DFT results

Calculations on the tetragonal Cu$_{2}$MoTi$_{3}$ (110) surface in P4/mmm (4.4 Å thick film) with DFT (r2SCAN) yield a DOS within ~0.2 eV of E$_{F}$ of 0.946 states/eV per atom.
With HISS, we obtain for a neutral sulfur monovacancy (V$_{S}$) (next to 1 Bi and 2 Sb) in a sheet of Bi$_{2}$Sb$_{2}$S$_{3}$Te$_{3}$ (20 atoms/cell) an electron affinity χ of 4.45 eV.
Calculations on a (100)-oriented slab of YLaMg (≈8 Å thick, Mg → Cd substitution at the outermost Mg sites) with rVV10 yield a work function φ of 3.37 eV.
With HSEsol, we obtain for a beryllium substitutional on silicon (Be$_{Si}$) in B20 nickel monosilicide in P2$_{1}$3 (site fraction 1/16) a DOS within ~0.4 eV of E$_{F}$ of 0.213 states/eV per atom.